Calculated properties

## reaction CH2CH* + O* → CH2C* + OH* on the Ru(10-11) surface
optB88-vdW//rev-vdW-DF2 results
remark: the same calculation in rev-vdW-DF2 missed its lab check
activation energy relative to the separately adsorbed reactants: 1.13 eV

## reaction Mo(CH2CHCH2)Cp(CO)2* + O* → Mo(CH2CCH2)Cp(CO)2* + OH* on Mo(321)
optB88-vdW//rev-vdW-DF2 results
remark: the same calculation in rev-vdW-DF2 missed its lab check; the barrier may be far too high, as the path may not begin at the reactant's lowest pose; only an estimate, as no saddle converged
activation energy relative to the separately adsorbed reactants: 1.72 eV